formula, symmetry, theory, remark, net spin moment [μ_B/atom]
MnBe₄Al, P6̄m2, r²SCAN, -, 0.00
CoTe2, P-3m1, r2SCAN+D4, -, 0.00
AlSnTaO₆, P2₁, r2SCAN+rVV10, -, 0.00
Sm4EuNi3C, Pmmm, r²SCAN, 4f moments left out, 0.00
Sr₄Pt₅, Cmce, r²SCAN, -, 0.00
PdRu₂O₄, P1, r²SCAN, -, 0.00
Ni₆ZnSn, P6̄m2, r²SCAN, the magnetic order is undecided, 0.00
GeS₂, C2, HSE06, -, 0.00